formula & symmetry & experimental value & functional & E$_f$ [eV/atom] \\
\hline
AuLiF$_4$ & Ibam, #72 & - & r2SCAN+rVV10 & -1.92 \\
RbKNiP2 & Cmcm & - & r2SCAN & -0.59 \\
Li5MgSi2 & P-4m2 & - & PBEsol & -0.26 \\
Pb$_2$BaF$_6$ & I4/mmm, #139 & - & r2SCAN+rVV10 & -3.12 \\
K2P3 & Fmmm & - & r2SCAN+rVV10 & -0.56 \\
Bi$_2$AgNaS$_4$ & C2, #5 & - & r2SCAN & -0.60 \\
Cd$_2$BaSb$_2$ & P$\bar{3}$m1, #164 & - & r2SCAN & -0.70 \\
ZnCu$_3$Sr$_3$H & R3m, #160 & - & r2SCAN & -0.15 \\
Zn$_8$BN & P3m1, #156 & - & PBEsol & -0.23 \\
SrBi6Te & P4/mmm & - & r2SCAN & -0.24 \\
MoNbTi$_6$ & R$\bar{3}$m, #166 & - & r2SCAN & 0.04 \\
Mg2InGa & Pmmm & - & r2SCAN & -0.13 \\
defect chalcopyrite Al$_2$CdTe$_4$ & - & - & r2SCAN & -0.59 \\
Li2H & R-3m & - & rev-vdW-DF2 & -0.27 \\
TlNaTe & P4/nmm, #129 & - & r2SCAN+rVV10 & -0.69 \\
LuRa$_2$SbO$_6$ & Fm$\bar{3}$m, #225 & - & HSE06 & -2.66 \\
AlPdLi$_2$ & F$\bar{4}$3m, #216 & - & r2SCAN & -0.52 \\
β-B2O3 & Cmc21 & B2O3 (hexagonal, P3121): formation enthalpy -1273.5 kJ/mol (298 K) & r2SCAN+rVV10 & -2.56 \\
Bi$_2$Zn$_2$Na & I4/mmm, #139 & - & r2SCAN+rVV10 & -0.12 \\
HgY$_4$Te$_3$ & Pm$\bar{3}$m, #221 & - & r2SCAN+rVV10 & -1.31 \\
HgCl$_2$ & Pnma, #62 & formation enthalpy -55 kcal/mol (HgCl2 type, 298 K) & r2SCAN+rVV10 & -0.84 \\
KHgBi & P-6m2 & - & r2SCAN+rVV10 & -0.33 \\
RbSe & P6$_3$/m, #176 & - & r2SCAN & -1.07 \\
PtMg$_2$Li & Fm$\bar{3}$m, #225 & - & PBEsol & -0.59 \\